DFT-PBEsol run on Mg5SSeTe3 (R3m) finished: ΘD (elastic) = 210.1 K
mBEEF run on Ga2Al3P3Sb2 (No. 44) finished: ΔEf = -0.41 eV per atom